Simulation summary

Within r²SCAN, CaLaAu<sub>2</sub> [Fm-3m] is found to have an imaginary dielectric function ε<sub>2</sub> (interband only) at 0.5 eV of 58, an imaginary dielectric function ε<sub>2</sub> (interband only) at 0.75 eV of 37, an imaginary dielectric function ε<sub>2</sub> (interband only) at 1 eV of 16, an imaginary dielectric function ε<sub>2</sub> (interband only) at 1.25 eV of 11, an imaginary dielectric function ε<sub>2</sub> (interband only) at 1.5 eV of 11 and an imaginary dielectric function ε<sub>2</sub> (interband only) at 2 eV of 8.1.

Ni<sub>6</sub>Ge<sub>2</sub>Sb [P-62m] was studied in r²SCAN, where its imaginary dielectric function ε<sub>2</sub> (interband only) at 3 eV equals 9.6 and its imaginary dielectric function ε<sub>2</sub> (interband only) at 5 eV equals 9.2.